DFT results

r²SCAN with HSE06 band edges gives Cr incorporated on the Ge sublattice in GeSi3 (P-4m2, no. 115) (chemically ordered alloy, growth conditions giving the lowest formation energy, Δμ(Cr) = -0.79 eV, Δμ(Ge) = 0 eV with respect to elemental Cr and Ge) (remark: the defect may not keep this charge in a larger cell; not checked against measurements) a formation energy with Fermi level at valence band top (charge -2) of 5.37 eV.
r²SCAN gives an O atom (bonded to 2 In and 2 Zn; 3.44 Å from the defect) at interstitial H (charge +1; as a hydroxyl; nearest metals Zn at 2.5 Å, Zn at 2.6 Å, Zn at 2.6 Å, Zn at 2.9 Å and Zn at 3.0 Å) in amorphous In-Ga-Zn-O (In:Ga:Zn = 1:1:2) (remark: not checked against measurements; a learned potential made the glass; includes a lasting rearrangement of the glass; without the cell's charged background, about 0.2 eV higher per unit of positive charge; with the core hole its sign may differ) an initial-state O 1s binding-energy shift (relative to its element's mean in the defect-free film) of 0.36 eV and an initial-state O 1s binding-energy shift (relative to the same atom without the defect) of 0.02 eV.
rev-vdW-DF2 gives gaseous Si8H8O12 (SMILES O1[SiH]2O[SiH]3O[SiH]4O[SiH]1O[SiH]1O[SiH](O2)O[SiH](O3)O[SiH](O4)O1) (from the crystal with space group R-3, 1 formula unit per primitive cell) a dipole moment of 0.00 D, a lowest harmonic wavenumber of 15 cm-1 and a mean Si-O bond length of 1.636 Å.
r²SCAN on HSE06 geometries predicts that the vacancy–P complex (v_N–P_Si) in β-silicon nitride (charge +1, spin 1/2, on the N site with 3 Si at a mean 1.74 Å, about C1 symmetry, nucleus: Si with 3 N at 1.72 to 1.75 Å, 3.1 Å from the atom with the most spin) (remark: this charge is never the stable one) has a net spin on the atom (in its Voronoi cell) of 0.137 electrons.
a collision-limit estimate on ωB97M-V//PBE0-D3(BJ) predicts that the gas-phase reaction InCl2(NHiPr) → InCl2 + NHiPr (remark: not checked against measurements) has a log10 of an upper bound on the high-pressure rate constant in s⁻¹ (200 °C) of -9.6, a log10 of an upper bound on the high-pressure rate constant in s⁻¹ (300 °C) of -4.4 and a log10 of an upper bound on the high-pressure rate constant in s⁻¹ (400 °C) of -0.8.
RPBE predicts that C (carbon) (Fd-3m, no. 227) ((001)[110] shear loading, all other σij = 0) (remark: past the first instability in r2SCAN) has a true shear stress (at 21% shear strain) of 85.6 GPa and a true shear stress (at 21.9% shear strain) of 84.0 GPa.
r²SCAN+rVV10 gives a 6-atom Ta cluster on monolayer 1T-HfS2 (lowest form found, unreacted with the surface) (remark: this method missed its lab check; rests on an intact structure that is metastable against reacting with the surface) a binding energy per atom against isolated adatoms (positive if bound) of 0.82 eV, an energy per atom relative to the bulk metal of 2.31 eV, a binding energy per atom against free atoms (positive if bound) of 6.00 eV and an energy to split into adsorbed clusters of 4 and 2 atoms of 3.90 eV.
r²SCAN+rVV10 gives AlN(10-10), with one NH2 on each top Al and one H on each top N, after adsorbing 1.1 HF per nm² (lateral cell area of 0.93 nm²) a highest occupied level of the slab's upper half (relative to vacuum) of -5.13 eV and a lowest unoccupied level of the slab's upper half (relative to vacuum) of -0.94 eV.